Calculated properties

α-cristobalite SiO2(101) with 4.9 single silanols per nm², reaction O-B(OEt)2* + H2O → O-B(OH)(OEt)* + EtOH (co-reactant's ligand exchange; following O-H* + B(OEt)3 → O-B(OEt)2* + EtOH; the grafted B is bonded to one O of the surface), 1.63 nm² cell | r²SCAN+rVV10 | position of the slab's highest filled level on the vacuum scale following the reaction and release of any volatile product: -7.60 eV | lowest unoccupied eigenvalue of the final-state slab (E_vac = 0, any gas-phase product removed): -1.29 eV | change in slab dipole per cell along the outward normal from before to after the step, once any volatile product has left: 0.03 e Å